DFT results

[HSE12s] MoPt4 (C2/m), Zn substituting for Pt, 1 in 24: N(E) within ~0.4 eV of E_F = 0.561 states/eV per atom
[r²SCAN] MgCuP(11-20) slab (P6_3mc), 5.9 Å thin film (remark: doubtful: the cells may differ in a second way, such as a distortion that only some of them made, so their differences needn't come from the stated change): ionisation energy = 4.79 eV
[DSH] Si2N2O (Cmc21), Ir substituting for Si, 1 in 24: computed largest E_g near the Fermi energy = 4.142 eV, computed highest occupied to lowest unoccupied eigenvalue gap = 4.142 eV, net spin magnetic moment per cell = 1 μB, highest spin moment of any atom = 0.490 μB
[TM] Ra2SrPo3 (P-3m1): CBM effective mass = 0.35 m0
[HSE06] Rb2CdF2Cl2(1 0 0) slab (I4/mmm), 9.1 Å thin film: surface energy γ = 0.24 J/m²
[MACE-MPA-0+D3(BJ) (machine-learned potential)] Ca2ScOsO6(0 1 0) slab (P2_1/c), 8.4 Å thin film (remark: not the ground state): surface energy γ = 1.74 J/m²
[rVV10] Hf3TiS3Se5 (Pm), two-dimensional (2D) nanosheet, 1-layer: computed E_g^dir = 0.246 eV
[vdW-DF2] CaAgCu2Ni2 (Imm2): N(E) within ~0.4 eV of E_F = 0.882 states/eV per atom
[r²SCAN] LaSbP2(0 1 0) slab (Cm), 15.9 Å thin film: ionisation energy = 4.39 eV
[BEEF-vdW] Y5ScCu4 (P4/mmm), Sc_Cu⁰ center (site 1 of 2), supercell of 40 atoms: N(E) within ~0.4 eV of E_F = 1.082 states/eV per atom
[BLYP] Mn2Pd3(1 0 1) slab (I4/mmm), 9.0 Å thin film (remark: not the ground state): magnetic moment = 1.84 μB/atom
[r²SCAN] Pd2Ni3GeSi3 (Amm2): N(E) within ~0.4 eV of E_F = 0.345 states/eV per atom
[HSE06] IrNi5Zn6 (Cmmm), (010) surface, 18.3 Å film: N(E) within ~0.2 eV of E_F = 0.295 states/eV per atom
[optB88-vdW] Hf2ZrC3(1 1 0) slab (I4/mmm), 9.3 Å thin film: N(E) within ~0.2 eV of E_F = 0.158 states/eV per atom
[HSE06] Tl2WCl4Br2(1 1 0) slab (C2/m), 11.4 Å thin film: ionisation energy = 4.91 eV
[PBEsol] FeAg3C6N6 (P-31m), P_C center, substitution level 1/12: substitution energy = -0.52 eV
[PBEsol] Zr3MnAl3Si2 (P-62m): N(E) within ~0.2 eV of E_F = 0.499 states/eV per atom, G_H = 89.19 GPa, VRH Young's modulus = 220.2 GPa, C11 = 231.6 GPa, C12 = 88.11 GPa, C13 = 90.83 GPa
[r²SCAN] Al4PAs3 (Pmn21), neutral P-on-Al antisite (site 2 of 4), 32-atom cell: average outward breathing displacement of the defect's nearest neighbours = 0.070 Å, largest host-atom relaxation distance = 0.085 Å
[r²SCAN] HfZr2TiN4 (P4mm), W_Zr center (site 1 of 2), substitution level 1/8: a = 3.171 Å, lattice parameter c = 8.950 Å, average distance from the dopant site to its 6 nearest neighbors = 2.233 Å, relative variation of the volume per atom = -1.288 %
[HSE06] MgCdZnTe3 (Cm), (010) surface, 6.7 Å film: ionisation energy = 5.90 eV
[r2SCAN+D3(BJ)] Ti3Pd4In2 (P-3m1): magnetic moment = 0.21 μB/atom
[WC] TiNb3C2As2 (P3m1), Ag substituting for Ti, 1 in 4 (remark: doubtful: it includes the strain energy of another functional's geometry): substitution energy = 5.13 eV
[MS1] Ti4V3C2N5 (P-1): N(E) within ~0.4 eV of E_F = 0.453 states/eV per atom
[PBEsol] Mg3Zn3S5Se (Cm), V_Zn⁰ center (site 1 of 2), supercell of 36 atoms: computed largest E_g near the Fermi energy = 1.104 eV, computed highest occupied to lowest unoccupied eigenvalue gap = 1.104 eV